First-principles data

Q: What does SOGGA11 give for thallium indium zirconium telluride (TlIn3ZrTe4) in P-1, #2 (remark: doubtful: it includes the strain energy of another functional's geometry)?
A: The mixing energy relative to Tl4ZrTe4 and In4ZrTe4 in the C2/m structure is 5.137 meV atom⁻¹.